First-principles data

formula & symmetry & system & theory & remark & result \\
\hline
amorphous In-Ga-O with In:Ga = 3:1 & - & O atom (bonded to 4 In at 2.09 to 2.31 Å) (the lower in coupling of 2 such), quenched, defect-free, sample ID 1 & r2SCAN meta-GGA & such values missed their lab check; a learned potential made the glass & ¹⁷O quadrupole coupling C_Q (eQV_zz/h) 2.16 MHz; quadrupolar asymmetry parameter η_Q 0.73 \\
gaseous RuI & - & name: ruthenium monoiodide & ωB97M-V//ωB97X-D3(BJ) & not checked against measurements; probably a little low, as the bonds to iodine come out too short & EA_v 1.31 eV \\
AbC CbA-stacked bilayer SnS2 with antiparallel layer orientation & - & 4 GPa out-of-plane compression, bottom-to-top site notation, anions capitalized & optB86b-vdW & not checked against measurements; sensitive to the choice of valence shells & stacking energy (enthalpy) referenced to AbC AcB 296.18 meV per unit cell; vertical separation between the closest atomic planes of neighboring layers 3.254 Å \\
gas-phase dissociative ionization e⁻ + MoO(OEt) → MoO + OEt⁺ (rearranged) + 2 e⁻ & - & - & ωB97M-V//ωB97X-D3(BJ) & not checked against measurements & thermochemical threshold E_th(0 K) 10.73 eV \\
AlHMe2 adsorbed on bare C54-TiSi2(001) & - & non-dissociative adsorption, θ = 0.64 nm⁻² & r²SCAN+rVV10 & the thin slab distorts; the surface is metastable, as it has a lower form; at best metastable, as a reacted form is lower in r2SCAN+rVV10 & shortest Al-Ti bond length between adsorbate and surface 2.95 Å; shortest Al-Si bond length between adsorbate and surface 2.51 Å; shortest C-Ti bond length between adsorbate and surface 2.25 Å; shortest H-Ti bond length between adsorbate and surface 1.80 Å; largest change in Al–C bond distance upon adsorption 0.282 Å; largest change in Al–H bond distance upon adsorption 0.268 Å \\
carbon & Fd-3m & struck C lattice atom, 184-atom simulation box at 0 K, one trajectory at recoil energy 56.3 eV, 4 bonded C neighbours, knock-on along [-1 -0.48 0.9] at 16° to the direction towards one of them, C atom 1.5 Å forward along the recoil axis and 0.4 Å off it & r²SCAN molecular dynamics & - & recoil atom kinetic energy after 2.25 fs 38.53 eV; recoil atom kinetic energy after 3.45 fs 17.50 eV; recoil atom kinetic energy after 4.99 fs 13.19 eV; recoil atom kinetic energy after 7.17 fs 10.71 eV; recoil atom kinetic energy after 10.65 fs 6.49 eV; recoil atom kinetic energy after 16.53 fs 2.19 eV \\
amorphous Ga-Zn-O with Ga:Zn = 1:2 & - & O atom (bonded to 4 Zn; 2.81 Å from the defect) at an O vacancy holding one H (charge -1; as H on metal; the missing O was bonded to 1 Ga and 3 Zn; nearest metals Zn at 1.5 Å, Zn at 1.6 Å, Zn at 1.8 Å, Zn at 2.0 Å and Zn at 3.3 Å) & HSE06 on r²SCAN geometries & such values missed their lab check; a learned potential made the glass; metals trap two of the electrons, and in HSE06 such forms are almost never as stable as charge +1 & ¹⁷O quadrupole coupling C_Q (eQV_zz/h) 2.58 MHz \\
amorphous In-Ga-Zn oxide (In:Ga:Zn = 1:1:4) & - & O atom (neighbours Ga at 1.83 Å (which has 5 O), Zn at 1.95 Å (4 O), In at 2.06 Å (6 O)), defect-free, quenched sample 3, 1 eV broadening, energy scale calibrated to ZnO's measured peak & r²SCAN with a full core hole & not checked against measurements; a learned potential made the glass & oxygen K-edge photoabsorption cross section at peak 1 of 3 1.15 Mb; peak absorption cross section at the oxygen K edge (2nd peak out of 3) 0.76 Mb; σ_abs at the 3rd of 3 O K-edge peaks 0.46 Mb \\
low-density amorphous InGaZnO4 (4.75 g/cm³) & - & Ga atom (bonded to 4 O; 2.95 Å from the defect) at interstitial H (charge -1; as H on metal; nearest metals Zn at 1.7 Å, In at 2.2 Å, In at 2.2 Å, Ga at 2.9 Å and In at 3.3 Å) & r2SCAN meta-GGA & such values missed their lab check; a learned potential made the glass; usually not the lowest form at this charge; includes a lasting rearrangement of the glass & ⁷¹Ga quadrupolar coupling constant C_Q 16.0 MHz; quadrupolar asymmetry parameter η_Q 0.48 \\
HCOO adlayer on the Ni(111) surface & - & in-plane cell area 0.85 nm² & rev-vdW-DF2 & - & φ (coverage 4.7 nm⁻²) 4.41 eV; average net Bader charge on each adsorbate at 4.7 nm^-2 -0.59 e; φ (coverage 5.9 nm⁻²) 4.30 eV; average net Bader charge on each adsorbate at 5.9 nm^-2 -0.57 e; φ (coverage 7.1 nm⁻²) 4.20 eV; average net Bader charge on each adsorbate at 7.1 nm^-2 -0.56 e \\
amorphous multicomponent oxide with In, Ga and Zn cations in a mole ratio of 5:1:6 & - & O atom (bonded to 4 In; to 3 In without the defect; 3.47 Å from the defect) at an O vacancy holding one H (charge -1; as H on metal; the missing O was bonded to 2 In and 2 Zn; nearest metals Zn at 1.8 Å, In at 2.0 Å, Zn at 2.3 Å, In at 2.7 Å and In at 3.7 Å) & r2SCAN meta-GGA & such values missed their lab check; a learned potential made the glass; it may ionize in a larger cell; metals trap two of the electrons, and in HSE06 such forms are almost never as stable as charge +1 & ¹⁷O quadrupole coupling C_Q (eQV_zz/h) 2.72 MHz; quadrupolar asymmetry parameter η_Q 0.79 \\
aqueous-phase reaction of F⁻ with Si(SiH3)(OH)2-SiH3 (Si cluster model) that breaks the Si-Si bond & - & associative pathway, 3 additional explicit waters, etchant concentration 1 mol/L & PBE0-D3(BJ)/SMD//B3LYP-D4 & this method missed its lab check & Gibbs energy of activation at 25 °C taken as the largest increase from the reactants or any preceding minimum 48.8 kJ mol⁻¹; log10 of the pseudo-first-order Eyring rate constant per bond in s⁻¹ at 25 °C and 1 mol/L etchant 4.2 \\
reaction COH* → OH* + C* on Sc/Si-terminated ScSi(010) (axes c < a < b) & - & - & harmonic transition-state theory on optB88-vdW//rev-vdW-DF2 & the same calculation in rev-vdW-DF2 missed its lab check on barriers; the program warned about an electronic state; no saddle, as the path falls straight to the products & decadic logarithm of the forward rate coefficient in s⁻¹ at 200 °C 12.3; decadic logarithm of the forward rate coefficient in s⁻¹ at 300 °C 12.3; decadic logarithm of the forward rate coefficient in s⁻¹ at 400 °C 12.4 \\
copper dialuminide & I4/mcm & boron trapped by the copper vacancy, B coordinated by 2 Cu and 8 Al & r2SCAN meta-GGA & - & net Bader charge of boron -2.13 e; Bader atomic volume of boron 18.1 Å3 \\
beta-Si3N4 & P63/m & Se on N's site, 2c (on the threefold axis) N site, charge +1, no free-carrier scattering, 1e20 defects/cm³, averaged over directions & r²SCAN + T-matrix and Boltzmann transport & this method missed its lab check on dopants that give free carriers; the defect's scattering is probably a little low; this method makes the pure crystal's conductivity far too high & LTC at 300 K with the defect modelled solely by changes in interatomic force constants 131 W/(m K) \\
amorphous multicomponent oxide with In, Ga and Zn cations in a mole ratio of 4:1:1 & - & Ga atom (bonded to 5 O; 3.16 Å from the defect) at an O vacancy holding one H (charge +1; as H on metal; the missing O was bonded to 3 In and 1 Ga; nearest metals In at 2.2 Å, In at 2.3 Å, Zn at 2.8 Å, In at 2.8 Å and Ga at 3.3 Å) & r2SCAN meta-GGA & not checked against measurements; a learned potential made the glass; without the cell's charged background, about 0.2 eV higher per unit of positive charge; with the core hole its sign may differ & ΔE_B(Ga 1s, initial state) with respect to the pristine-film Ga average 0.29 eV; initial-state Ga 1s core-level shift (CLS) from the same atom's binding energy in the pristine structure 0.04 eV \\